Calculated properties

crystal	system	functional	remark	result
H elimination from cyclo[CH<sub>2</sub>CH<sub>2</sub>CH<sub>2</sub>CHCHCH]* on Mo(110) to give chd* + H*	chd: 1,3-cyclohexadiene	RPBE//rev-vdW-DF2	not checked against measurements	surface reaction energy ΔE, each adsorbate in its own cell -0.27 eV
amorphous SiO<sub>2</sub> with a free OH density of 1.4 nm⁻²	etch step (*O)SiF3 + HF(g) + H2O(g) → *OH + H2O(g) + SiF4(g) (HF breaking the last Si-O back bond, with H2O as the proton's relay; once the site has reacted with 2 HF), at the Si that starts bonded to F at 1.56, F at 1.57, F at 1.58 and O at 1.59 Å, whose 1.59 Å bond breaks, 1.45 nm² cell	r²SCAN+rVV10	this method missed its lab check on barriers; a higher saddle may lie on the way; a lower adsorbed state, with the proton already passed, may exist; one patch of a glass that a learned potential made; one site of one small amorphous model; the saddle covers only a later part of the step; the surface is metastable, as it has a lower form	E<sub>a</sub> (from the adsorbed state) 1.00 eV; overall activation barrier including desorption (largest uphill energy difference from any state to a later one) 1.74 eV